Simulation summary

1. (1 0 0)-oriented HfNb2Ga2 surface (space group P4/mbm), 7.0 Å film: vdW-DF-C09 DOS within ~0.2 eV of EF 1.205 states/eV per atom
2. (1 1 0)-oriented PtAu3 surface (space group Pmmm), 7.0 Å film: r2SCAN (remark: doubtful) DOS within ~0.2 eV of EF 0.392 states/eV per atom
3. (1 1 0)-oriented In6Ga2Bi surface (space group C2/m), 8.5 Å film: PBEsol DOS within ~0.2 eV of EF 0.406 states/eV per atom
4. (10-10)-oriented Ni2Zn2Ge surface (space group P-3m1), 3.4 Å film: PBEsol DOS within ~0.2 eV of EF 0.559 states/eV per atom
5. (1 0 0)-oriented Ti6RuFe surface (space group I4/mmm), 10.6 Å film: PBEsol DOS within ~0.2 eV of EF 1.149 states/eV per atom
6. (11-20)-oriented Sc4Cu2ZnAl surface (space group R-3m), 7.0 Å film: r2SCAN DOS within ~0.2 eV of EF 0.863 states/eV per atom
7. (1 0 0)-oriented LaIr2GaGe surface (space group P4/nmm), 8.4 Å film: rev-vdW-DF2 DOS within ~0.2 eV of EF 0.560 states/eV per atom
8. FePd3 (space group I4/mmm): PBEsol DOS within ~0.2 eV of EF 0.739 states/eV per atom, mean Fermi velocity ⟨vF⟩ 3.117 10⁵ m/s, spin polarization near the Fermi level -40.37 %, G_Hill 72.78 GPa, Hill-averaged Young's modulus 194.6 GPa, elastic stiffness constant C11 247.1 GPa
9. Fe5Pt4Pd (space group P2/m), (110) surface, 4.6 Å film: HSE06 DOS within ~0.2 eV of EF 0.317 states/eV per atom, spin polarization near the Fermi level -26.38 %, max. atomic spin moment ms 3.502 Bohr magnetons
10. RbMoTeO6 (space group P312): LDA DOS within ~0.2 eV of EF 0.218 states/eV per atom
11. Nb2IrPd (space group P4/mmm): r2SCAN DOS within ~0.2 eV of EF 0.754 states/eV per atom, mean Fermi velocity ⟨vF⟩ 5.329 10⁵ m/s
12. (1 1 0)-oriented MnPd3Al4 surface (space group P4/mmm), 4.2 Å film: HSE06 DOS within ~0.2 eV of EF 0.276 states/eV per atom, spin polarization near the Fermi level -15.24 %, max. atomic spin moment ms 4.027 Bohr magnetons
13. Zr6PdSe2 (space group P-62m), (10-10) surface, 19.3 Å film: HSE06 DOS within ~0.2 eV of EF 0.605 states/eV per atom
14. (11-20)-oriented Mg6Pd2Cu surface (space group P-3m1), 4.6 Å film: optB88-vdW DOS within ~0.2 eV of EF 0.513 states/eV per atom
15. Hf2IrCo2, (100) film, about 10 Å thick (on the ordered crystal's own axes): LDA DOS within ~0.2 eV of EF 1.083 states/eV per atom, spin polarization near the Fermi level -26.23 %, max. atomic spin moment ms 1.158 Bohr magnetons
16. (0 0 1)-oriented AuZn5 surface (space group P21/m), 11.3 Å film: PBEsol (remark: doubtful) DOS within ~0.2 eV of EF 0.266 states/eV per atom